[r2SCAN+rVV10] MgF₂ (110) surface, top Mg atom (originally bonded to 5 F) carrying 1 CF3COO (the surface has 1 F fewer), 1.58 nm² supercell: q_Bader(Mg) = 1.79 e, total net charge on the ligands (Bader) = -0.89 e, outward shift of the Mg atom = 0.14 Å, bond length from the Mg atom to its nearest bonded surface atom = 1.99 Å, remaining surface coordination of the Mg atom, ligands excluded = 5
[r2SCAN+rVV10] clean InP(110), reaction Mg (adatom) + In (top layer) → Mg (top layer) + In (adatom) (incorporation of an adatom), 1.47 nm² cell: Bader charge of the Mg adatom = 1.42 e, Bader charge of Mg in the topmost layer = 1.59 e